DFT results

Task: estimate the r²SCAN result for Zn3BiPAs2 (P-6m2).
Answer: density of states within about 0.2 eV of the Fermi level 0.139 states/eV per atom

Task: estimate the LDA result for ordered BaZr0.5Ti0.5O3 (P4mm) (-1% uniaxial strain along [100]).
Answer: lattice constant c 4.135 Å, density 6.385 g/cm³, mean distance to the nearest neighbour 2.110 Å, shortest distance from Ti to its first shell of neighbours 1.802 Å, longest distance from Ti to its first shell of neighbours 1.945 Å and mean transverse strain 0.280 %

Q: What does r²SCAN give for hexagonal close-packed nickel (remark: without LO-TO splitting)?
A: The highest zone-center phonon frequency is 293 cm-1.

Q: What does SCAN give for rock-salt niobium monocarbide?
A: The density of states at the Fermi level is 0.354 states/eV per atom and the mean Fermi velocity is 8.499 10⁵ m/s.

Q: What does rSCAN give for PbCdTe2 (P3m1)?
A: The formation energy is -0.40 eV/atom.

Q: What does PET-OMat-S (machine-learned potential) give for MnFeCo2Ni4 (Pmm2) (+0.5% uniaxial strain along [001])?
A: The volume is 11.1 Å³/atom.

Task: estimate the GGA-PBEsol result for In2NP (P3m1).
Answer: volume 20.1 Å³/atom

Task: estimate the GGA-PBEsol result for PbSnSeTe (P4/mmm).
Answer: volume 30.1 Å³/atom

Task: estimate the GGA-PBEsol result for MnFe5Ni6 (P4/mmm) (-2% biaxial strain in the (001) plane).
Answer: net magnetic moment 1.38 μB/atom

Q: What does GGA-PBE give for MgCaF4 (Cmmm)?
A: The formation energy is -3.69 eV/atom.

Task: estimate the revTPSS result for Hf2CN (C2/m) (R-3m order).
Answer: computed band gap 0.00 eV

Q: What does PET-OMAD-S (machine-learned potential) give for Ga5AlN6 (P3m1)?
A: The formation energy is -0.76 eV/atom.

Task: estimate the SCAN result for ordered Ta0.5Nb0.5P (Imm2).
Answer: computed band gap 0.00 eV

Task: estimate the GGA-PBEsol result for ordered Ba0.5Sr0.25Ca0.25TiO3 (I4/mmm) (-1% biaxial strain in the (110) plane).
Answer: energy relative to the unstrained cell 3.066 meV/atom and mean in-plane stress, positive in tension -3.843 GPa

Task: estimate the PET-OMat-S+D3(BJ) (machine-learned potential) result for BiSbSe3 (Cm) (remark: without LO-TO splitting).
Answer: highest zone-center phonon frequency 200 cm-1

Q: What does r²SCAN give for ordered LiBr0.75Cl0.25 (Pm-3m) (+3.38% shear strain between [001] and [110])?
A: The mean electron effective mass is 0.39 m_e.